Calculated properties

1. B2 TiAu in Pm-3m, P = 2.5 GPa: DFT-HSE06 computed band gap 0.00 eV
2. MgH12TeO9 in R3: DFT-r2SCAN computed band gap 4.81 eV
3. Lu6O3N2 in C2/m, +1.5% biaxial strain in the (100) plane: DFT-HSE06 computed band gap 0.00 eV
4. GaNbO4 in Pnc2: DFT-r2SCAN computed band gap 3.59 eV
5. Sc2Ru4GaIn in P4/mmm: DFT-r2SCAN computed band gap 0.00 eV
6. FeNb2S6 in Cm, Cm ordering, 67% unlike pairs: DFT-PBEsol computed band gap 1.13 eV
7. ordered W0.6Mo0.4Ru in P4/mmm: DFT-HSE06 computed band gap 0.00 eV
8. ZnSc2SnO6 in R3, in the unit cell of ZnIn2SnO6: DD-r2SCANH computed band gap 5.43 eV
9. cubic PbZrO3 in Pm-3m: DFT-HSE06 computed band gap 3.41 eV
10. B2Sc3N4P in I-4m2: GW (G0W0@HSE06) computed band gap 1.47 eV
11. gamma-MgH2, -1.6% uniaxial deformation along [010]: TM computed band gap 3.79 eV
12. Ti5Ni3 in P4/mmm, +1.2% biaxial strain in the (001) plane: MS0 computed band gap 0.00 eV
13. Zr3CrSe8 in P-3m1: rev-vdW-DF2 computed band gap 0.00 eV
14. TaNb3Ni8 in P3m1: DFT-PBEsol computed band gap 0.00 eV
15. BaSrPbF6 in Imm2, +2% uniaxial strain along [100], other dimensions held: DFT-HSE06 computed band gap 6.37 eV
16. BiSbOS2 in P4/nmm: r2SCAN+D3(BJ) computed band gap 0.30 eV